Calculated properties

Compound & Space group & Case & Theory & Remark & Result \\
\hline
rhombohedral ordered Si$_{0.5}$Ge$_{2.5}$N$_4$ & R-3m & +4.5% shear, axes [11-20] and [1-100] & MACE-MPA-0 (machine-learned potential) & - & energy relative to the unstrained cell 10.98 meV/atom; shear stress 7.904 GPa \\
trigonal NbSiC$_2$ & P3m1 & -1% biaxial strain parallel to (0001) & PET-OMAD-S (machine-learned potential) & - & energy relative to the unstrained cell 2.747 meV/atom; mean in-plane stress, positive in tension -3.662 GPa \\
δ-WN & P-6m2 & +1.6% uniaxial strain along [1-100], other dimensions held & SevenNet-0 (machine-learned potential) & - & energy relative to the unstrained cell 4.272 meV/atom; uniaxial stress, positive in tension 8.106 GPa \\
orthorhombic GeSi$_2$O$_6$ & C222 & [010] axis strained uniaxially by +3% & GGA-PBE & - & energy relative to the unstrained cell 3.404 meV/atom; uniaxial stress, positive in tension 2.530 GPa \\
monoclinic ordered CdS$_{0.5}$Se$_{0.25}$Te$_{0.25}$ & Cm & [010] axis strained uniaxially by -1.5% & Stillinger-Weber (force field) & - & energy relative to the unstrained cell 1.514 meV/atom; uniaxial stress, positive in tension -1.184 GPa \\
monoclinic CoPtNi$_2$Si$_4$ & Pm & [100] axis strained uniaxially by +1.6% & GFN1-xTB (tight binding) & doubtful: it relaxed to a cell whose proportions differ from the given one's by over 8% & energy relative to the unstrained cell 1.087 meV/atom; uniaxial stress, positive in tension 1.814 GPa \\
trigonal ordered In$_{0.5}$Ga$_{0.5}$S$_{0.5}$Se$_{0.5}$ & P3m1 & +2.4% equibiaxial strain in (0001), other strain components zero & MACE-MPA-0+D3(BJ) (machine-learned potential) & - & energy relative to the unstrained cell 9.506 meV/atom; mean in-plane stress, positive in tension 2.334 GPa \\
Cd3ZnSe4 & Cm & +2% biaxial strain in the (010) plane & Stillinger-Weber (force field) & - & energy relative to the unstrained cell 7.309 meV/atom; mean in-plane stress, positive in tension 2.183 GPa \\
monoclinic NaAgLi$_2$H$_8$N$_4$ & C2 & [001] axis strained uniaxially by +2.4% & GGA-PBEsol & - & energy relative to the unstrained cell 0.145 meV/atom; uniaxial stress, positive in tension 0.345 GPa \\
GaAs (gallium monoarsenide) & - & -1.2% biaxial strain parallel to (110) & DFT-LDA & - & energy relative to the unstrained cell 3.316 meV/atom; mean in-plane stress, positive in tension -1.973 GPa \\
tetragonal ZrVSi & P4/nmm & +1.5% shear, axes [001] and [100] & PET-OMAD-S (machine-learned potential) & - & energy relative to the unstrained cell 0.968 meV/atom; shear stress 1.327 GPa \\
hexagonal Pd$_6$GeSi$_2$ & P-6 & +3% biaxial strain parallel to (0001) & GGA-PBEsol & - & energy relative to the unstrained cell 8.568 meV/atom; mean in-plane stress, positive in tension 2.985 GPa \\